Simulation summary

According to r²SCAN+rVV10, Ta2MoBSb (space group No. 63) has a crystallographic density D_x of 11.28 g/cm^3, a formation energy with respect to competing phases of 229 meV atom⁻¹, an E_coh of 6.57 eV/atom and a density of states at the Fermi level of 0.30 per eV per atom.
According to r2SCAN, Zr2CN (space group P4/mmm) has a crystallographic density D_x of 6.89 g/cm^3, a formation energy with respect to competing phases of 9 meV atom⁻¹, an E_coh of 7.47 eV/atom and a density of states at the Fermi level of 0.24 per eV per atom.
According to r²SCAN+rVV10, Ni2Cu2Zn3Ge (space group No. 224) has a crystallographic density D_x of 8.87 g/cm^3, a formation energy with respect to competing phases of 51 meV atom⁻¹, an E_coh of 3.54 eV/atom and a density of states at the Fermi level of 0.31 per eV per atom.
At the r2SCAN level, Zr5W2Ge2C6 (space group No. 194) shows a crystallographic density D_x of 8.44 g/cm^3, a formation energy with respect to competing phases of 92 meV atom⁻¹, an E_coh of 7.13 eV/atom and a density of states at the Fermi level of 0.44 per eV per atom.